We ran r2SCAN meta-GGA on orthorhombic LiAg$_{2}$TaSe$_{4}$ [Ima2, No. 46] and found that its configurational energy (P$\bar{4}$2m ordering taken as zero) is 224.0 meV per atom.

When orthorhombic MgAl$_{2}$Se$_{4}$ [Ima2, No. 46] (Ima2 order) is calculated with DFT-LDA (remark: doubtful: it includes the strain energy of another functional's geometry), the configurational energy (P$\bar{4}$2m ordering taken as zero) is 27.27 meV per atom.